Simulation summary

reaction Ir(EtCp)(CO)2* → Ir(EtCp)(CO)* + CO* on Ir(111) precovered with 1.9 (EtCp) per nm², in-plane cell area 1.61 nm² by RPBE//rev-vdW-DF2 (remark: an adsorbate's ring lies on the surface, and has nearly left its metal; the reactant is unbound in this method, so this means little) → Ea from the adsorbed reactant 0.34 eV
zincblende boron nitride, C–C complex (C_B–C_B), charge +1, spin 1/2, about Cs symmetry, nucleus: B with 4 N at 1.55 to 1.57 Å, 2.35 Å from the atom with the most spin, mean of 2 alike by r²SCAN on HSE06 geometries (remark: in a test radical the isotropic part was over 25% off the all-electron value) → isotropic hyperfine parameter a for ¹¹B 20.8 MHz, dipolar hyperfine coupling T of ¹¹B (A∥ = a_iso + 2T) 1.56 MHz
Ir(CO)4···OH product complex formed by gas-phase abstraction from IrH(CO)4 by atomic oxygen, spin triplet by ωB97X-D3(BJ) → distance between the Ir and H atoms whose bond is broken in the reaction 2.56 Å, Ir-H Mayer bond order (bond broken by the reaction) 0.07, d(O–H) for the bond formed by the reaction 0.99 Å, O-H Mayer bond order (bond formed by the reaction) 0.91
Al3Ru2 in I4/mmm, no. 139, Au in solid solution, rich limits from the elemental reference phases or the onset of spontaneous vacancy formation, neglecting secondary compound phases by RPBE on r²SCAN geometries (remark: the same calculation in r2SCAN missed its lab check; this route is in doubt) → activation energy for Ru-vacancy-mediated diffusion at equilibrium under Ru-rich conditions, referenced to the most stable site 5.23 eV, activation energy for Al-vacancy-mediated diffusion at equilibrium under Ru-rich conditions, referenced to the most stable site 2.76 eV, activation energy for Ru-vacancy-mediated diffusion at equilibrium under Al-rich conditions, referenced to the most stable site 3.55 eV, activation energy for Al-vacancy-mediated diffusion at equilibrium under Al-rich conditions, referenced to the most stable site 6.68 eV
layered hexagonal (held flat) ZnO with Ca on 8.33% of the cation sites, clamped to the wurtzite phase's (0001) plane at -1% biaxial strain, one quasi-random Zn44Ca4O48 cell by r²SCAN+rVV10 → mean qB(Zn) 1.29 e, mean qB(Ca) 1.52 e, mean qB(O) -1.31 e
borosilicate glass with a 4:15 molar ratio of boron to silicon (model composition Si30B8O72), reaction B-O + H2 → B-H + H-O of one molecule with one B-O bond, at one 1.37 Å bond between the attacked B (bonded to 3 O) and the leaving O (bonded to 1 B and 1 Si, bond angle 125°), selected for its low transition state by rev-vdW-DF2 on r²SCAN+rVV10 geometries (remark: the same calculation in r2SCAN+rVV10 missed its lab check on reaction energies; the glass is a bond-switching model; the attacked bond doesn't fully break) → overall reaction energy from the free gas molecule and guest-free glass to the product (negative if downhill) 0.88 eV
a-GeS2, one N2 molecule, at one cell's bottleneck, in a ring of 9 Ge and 9 S atoms, centred 2.42 Å from the nearest atom of the undisturbed glass, closest contact N to S 3.11 Å by r²SCAN+rVV10 (remark: a learned potential made the glass; the energy may include a settling of the glass) → jump length across the barrier 8.1 Å, maximum net displacement of a glass atom in the jump over the barrier 0.2 Å, ΔE‡ for that one hop from the shallower to the deeper site (coarser settings) 0.47 eV, single-hop migration barrier from the deeper site (coarser settings) 0.56 eV
HZO in Pc, no. 7, Ta–Mg complex (Ta_Hf–Mg_Hf), polar orthorhombic phase, Hf and Zr in alternate (001) planes, charge -2, spin 1/2, about C1 symmetry, nucleus: Ta with 7 O at 2.01 to 2.31 Å, part of the defect and with the most spin by PBEsol on HSE06 geometries → ∫(ρ↑ − ρ↓) dV over the atom's Voronoi cell 0.536 electrons
surface reaction Al(CH3)2ClI* → Al(CH3)2I* + Cl* on aluminum-terminated D023-ZrAl3(110) by rev-vdW-DF2 (remark: this method puts whole depositions too far uphill) → surface reaction energy ΔE, each adsorbate in its own cell -0.33 eV
niobium nitride in P-6m2, no. 187, Li interstitial by r2SCAN (remark: not checked against measurements) → dissolution energy of Li, referenced to bulk Li 2.58 eV
conversion of adsorbed N2H4 to adsorbed NH2NH plus adsorbed hydrogen on Ru(0001) covered beforehand by 1.3 DMBD per nm², 1.59 nm² cell, dmbd: 2,3-dimethylbutadiene by harmonic transition-state theory on optB88-vdW//rev-vdW-DF2 (remark: the same calculation in rev-vdW-DF2 missed its lab check on clean surfaces' barriers; any barrier to entering the layer is left out) → base-10 logarithm of the reaction probability per incident gas molecule at 300 °C, if not blocked by the layer 0.0
La,Ta-codoped polar orthorhombic Hf0.5Zr0.5O2 (Pca2₁) with 6.25% La and 6.25% Ta on the cation sites, uniform switching with polar-spacer interchange, (001) film, ε_biax = +2%, one quasirandom Hf14Zr14La2Ta2O64 cell by PBEsol (remark: not checked against measurements) → switching barrier Eb 10.1 meV per formula unit, energy of the switched state referenced to the as-built state, dopants staying on the same sites -4.3 meV per formula unit, half of the polarisation reversal 2P_s along the c-axis 43.7 μC/cm²
CoCl2(10-14) plus one CoCl2 unit, reaction Co* + 2 Cl* + Hhfac(g) → CoCl(hfac)(g) + HCl(g) at the added Co atom (originally bonded to 4 Cl), surface area of 1.49 nm² per cell by HSE06-D3(BJ)//r²SCAN+rVV10 (remark: r2SCAN+rVV10 missed its lab check on which materials etch) → energy of the overall reaction per atom removed 1.16 eV
the reaction SiH3Cl* → SiH3* + Cl* on Si-terminated IrSi(011) (axes b < a < c) precovered with 7.6 Si per nm², 1.57 nm² cell by rev-vdW-DF2 (remark: this method missed its lab check on clean surfaces' barriers) → Ea from the adsorbed reactant 0.54 eV, apparent activation barrier, referenced to the gas-phase reactant 0.14 eV
alpha-quartz GeO2 in P3121, Pt on Ge's site by DD-RSH-CAM (remark: this charge state isn't settled) → distance between Pt and its nearest neighbor O in the +6 charge state 1.89 Å, displacement of Pt from the lattice site in charge state +6 2.00 Å, distance between Pt and its nearest neighbor O in the +5 charge state 1.90 Å, displacement of Pt from the lattice site in charge state +5 2.01 Å
gaseous methyl isocyanide (CNMe), C atom (bonded to 3 H and N), isolated gas-phase molecule by all-electron r²SCAN ΔSCF on r²SCAN+rVV10 geometries → C 1s binding energy shift relative to C bonded to 4 H in gas-phase CH4 2.54 eV
clean Ge(100)-p(2×2) with buckled dimers, Mg atom (in C5H5Mg; bonded to 5 C, and to 2 Ge of the surface) of the adsorbed product of the step MgCp2 → Mg(C5H5)* + C5H5*, surface coverage 0.78 nm⁻² by r²SCAN ΔSCF on r²SCAN+rVV10 geometries (remark: its lab check passed, but had no case like this; its calibration, in a metal, may not carry over; the product may have lower forms) → EB(Mg 2p3/2) (adsorbate-free surface E_vac = 0, calibrated to one experimental line) 55.06 eV
β-gallium oxide, Li–Fe complex (Li_i–Fe_Ga), energetically preferred configuration in each charge state by DD-r²SCAN (remark: the pair may not be bound; the supercell may bias an open shell's anisotropy; not checked against measurements) → slope of defect formation energy vs. (001) biaxial tensile strain, charge state +2, Fermi level at VBM -126 meV/%, dE_f/dε (uniaxial stress ∥ [100], tensile ε > 0, q = +2, EF = E_VBM) -67 meV/%
zinc-blende InP in F-43m, Cd on In's site next to Si on In's site, charge 0, atom: Cd with 4 P at 2.54 to 2.61 Å, part of the defect by r²SCAN ΔSCF (remark: such values missed their lab check, which had only other elements; one k-point can split like atoms by about 0.3 eV) → Cd 3d binding energy minus that of cadmium substituting for indium in charge state -1 0.32 eV, initial-state component of the Cd 3d XPS chemical shift, referenced to cadmium substituting for indium in the -1 charge state 0.31 eV, core-hole screening contribution to the Cd 3d binding-energy shift with respect to substitutional Cd_In with charge -1 0.01 eV
Si(110) surface covered with adsorbed chlorine, neutral S atom on Si's site, A = 1.25 nm² per surface cell by r²SCAN+rVV10 (remark: this method missed its lab check; includes a rearrangement of the surface; includes the strain of a crowded layer; the dopant has lost some of that site's bonds) → total-energy difference E_3rd layer − E_6th layer 0.00 eV
amorphous In-Ga oxide (In:Ga = 1:1), Ga atom (bonded to 5 O at 1.86 to 2.08 Å) (the higher in coupling of 2 such), defect-free, quenched sample 6 by r²SCAN with semicore states (remark: such values missed their lab check; a learned potential made the glass) → ⁷¹Ga quadrupole coupling constant (C_Q) 26.8 MHz
3C-silicon carbide, N–B complex (N_C–B_C), 3C polytype, charge +1, spin 1/2, about Cs symmetry, nucleus: B with 4 Si at 1.91 to 1.98 Å, part of the defect and with the most spin by DD-PBE0 on HSE06 geometries → isotropic hyperfine parameter a for ¹¹B 7.08 MHz, dipolar hyperfine coupling T of ¹¹B (A∥ = a_iso + 2T) 21.3 MHz, ¹¹B quadrupolar coupling constant CQ 1.82 MHz, ∫(ρ↑ − ρ↓) dV over the atom's Voronoi cell 0.297 electrons
non-crystalline In–Ga–Zn oxide with [In]:[Ga]:[Zn] = 3:1:1, In atom (bonded to 5 O; 3.23 Å from the defect) at an O vacancy (charge +2; the missing O was bonded to 2 In, 1 Ga and 1 Zn; nearest metals Zn at 2.3 Å, In at 2.5 Å, In at 2.7 Å, Ga at 2.9 Å and In at 3.1 Å) by LAK on r²SCAN geometries (remark: such values missed their lab check, which had only other elements; a learned potential made the glass) → ¹¹⁵In NMR quadrupolar coupling parameter C_Q 140 MHz
amorphous In-Ga-Zn oxide (In:Ga:Zn = 2:1:1), Zn atom (bonded to 5 O; 3.22 Å from the defect) at interstitial H (charge -1; as a hydroxyl; nearest metals Ga at 2.2 Å, Zn at 2.3 Å, In at 2.4 Å, In at 3.0 Å and In at 3.0 Å) by HSE06 on r²SCAN geometries (remark: such values missed their lab check; a learned potential made the glass; it may ionize in a larger cell; metals trap two of the electrons, and in HSE06 such forms are almost never as stable as charge +1) → ⁶⁷Zn NQCC (C_Q) 26.9 MHz
bixbyite indium oxide in Ia-3, no. 206, Mg–Al complex (Mg_In–Al_In), charge 0, spin 1/2, on the In site with 6 O at a mean 2.18 Å and the In site with 6 O at a mean 2.19 Å, about C1 symmetry, nucleus: Mg with 5 O at 2.01 to 2.28 Å, part of the defect, 2.6 Å from the atom with the most spin by DD-PBE0 on HSE06 geometries (remark: a lower, rearranged state exists) → ²⁵Mg quadrupolar coupling constant CQ -8.35 MHz, ∫(ρ↑ − ρ↓) dV over the atom's Voronoi cell -0.004 electrons
a-HfO2-coated a-Al2O3, O atom (bonded to 3 Al at 1.77 to 1.83 Å; 2.4 Å from the defect's centre; 3.8 Å into the amorphous Al2O3 from the interface) at an O vacancy (charge +2; 3.1 Å into the amorphous Al2O3 from the interface) in a stack by r²SCAN ΔSCF on HSE06 geometries (remark: atoms' shifts narrowly missed their lab check; one small model of the interface; atoms move off their sites; the defect has rebonded away from its first site) → EB − ⟨EB⟩ for O 1s (average taken inside the amorphous Al2O3 without the defect) 1.26 eV
clean Mo(110), surface Mo atom (bonded to 10 Mo, and to Ru of the adsorbate; 0.1 Å above the adsorbate-free surface's top heavy atom; one of 3 alike) beside intact adsorbed Ru(EtCp)2, surface coverage 0.89 nm⁻² by RPBE ΔSCF on r²SCAN+rVV10 geometries (remark: its lab check passed, but had no case like this; partly dissociated, with a bond stretched by over 18%) → BE(Mo 3d5/2) relative to the Fermi edge with single-line experimental calibration 227.72 eV, Mo 3d5/2 binding energy shift relative to the substrate peak -0.17 eV
hafnium oxide in Pca21, no. 29, Zr–Ti complex (Zr_Hf–Ti_Hf), charge -1, spin 1/2, about C1 symmetry, nucleus: Zr with 7 O at 2.04 to 2.30 Å, part of the defect, 3.73 Å from the atom with the most spin by PBEsol on HSE06 geometries (remark: hardly checked against measurements for such a metal; the electron may be partly the host's own; the isotropic part lacks core polarization) → anisotropic component (A∥ − A_iso)/2 of the ⁹¹Zr hyperfine tensor -0.53 MHz
Cl/Si0.5Ge0.5(100)-(2×1) at a coverage of one Cl on each dimer atom, etch step (*Si)SiCl3 + *Ge-Cl → *Si-*Ge + SiCl4(g), where the two that stay were already bonded before the step (SiCl4 leaving, with a neighbour's Cl; once the site has reacted with 2 Cl2), reactant geometry at the Si center: r(Si-Cl) = 2.05, 2.05, 2.06 Å, r(Si-Si) = 2.46 Å, the 2.46 Å bond dissociates, in-plane cell area 1.22 nm² by HSE06-D3(BJ)//r²SCAN+rVV10 with a ωB97M-V cluster correction (remark: not checked against measurements; includes the strain of a crowded layer; may include the relief of strain in an etched pit; one random arrangement of the alloy) → reaction energy, products adsorbed (before desorption) -0.70 eV
hydrogen atom on rhodium (211) at a MeCp precoverage of 1.7 per nm², in-plane cell area 1.78 nm² by RPBE//rev-vdW-DF2 (remark: the same calculation in rev-vdW-DF2 missed its lab check on clean surfaces; the layer has a lower arrangement that the search missed; the clean surface's cell may differ in width) → ΔE_ads relative to the clean surface (positive = weaker adsorption) -0.08 eV
non-crystalline SiO2 bearing 4.1 surface OH groups per nm², reaction (O)2BCl* + H2O → (O)2B(OH)* + HCl (co-reactant's ligand exchange; following O-H* + BCl3 → O-BCl2* + HCl and then O-H* + O-BCl2* → (O)2BCl* + HCl; the grafted B is bonded to two O of the surface), in-plane supercell area of 1.45 nm² by r²SCAN+rVV10 (remark: not checked against measurements; one patch of a glass that a learned potential made) → energy change on reactant adsorption (adsorbed minus separated) -0.54 eV, reaction energy from separated reactants to separated products -0.45 eV, E_rxn at the preferred site among those considered (non-interacting reactants to non-interacting products) -0.77 eV, reaction energy from isolated reactants to adsorbed products (before desorption) -0.79 eV, energy change on desorption of the product molecule (adsorbed → gas) 0.33 eV
O vacancy near the nitrided SiO2/Si(001) interface, 2-coordinated site (all Si) in amorphous SiO2, 2.7 Å away from interface 1 by r2SCAN (remark: one site in one model; the same calculation in HSE06 missed its lab check) → effective electron correlation energy, U_eff, of the defect in charge state +1 -0.47 eV